DFT results

Sr$_4$Pd$_5$Zn$_3$ (P$\bar{6}$m2), S interstitial by r²SCAN → change of the cell's net moment with one S atom added 0.00 μB
Zr$_6$O$_2$N (Pnnm), S interstitial by r²SCAN → change of the cell's net moment with one S atom added 0.00 μB
Ti$_3$SiN$_2$ (P6$_3$/mmc), S interstitial by r²SCAN → change of the cell's net moment with one S atom added 0.00 μB
Zr4CN3 (R-3m), interstitial S by r²SCAN → change of the cell's net moment with one S atom added 0.00 μB
HfMoC$_2$ (R3m), S interstitial by r²SCAN → change of the cell's net moment with one S atom added 0.00 μB
Pb2ZrTiO6 (P4mm), interstitial S by r²SCAN → change of the cell's net moment with one S atom added 0.00 μB
ScHf$_2$N$_3$ (P$\bar{3}$m1), S interstitial by r²SCAN → change of the cell's net moment with one S atom added 0.00 μB
TiV$_3$C (Pnma), S interstitial by r²SCAN → change of the cell's net moment with one S atom added 0.00 μB
Ti$_5$VC$_6$ (C2/m), S interstitial by r²SCAN → change of the cell's net moment with one S atom added 0.00 μB
HfTiN$_2$ (R$\bar{3}$m), S interstitial by r²SCAN → change of the cell's net moment with one S atom added 0.00 μB
Y$_5$ZrN$_6$ (C2/m), S interstitial by r²SCAN → change of the cell's net moment with one S atom added 0.00 μB
Ba$_2$FeUO$_6$ (Fm$\bar{3}$m), S interstitial by r²SCAN+U → change of the cell's net moment with one S atom added 0.00 μB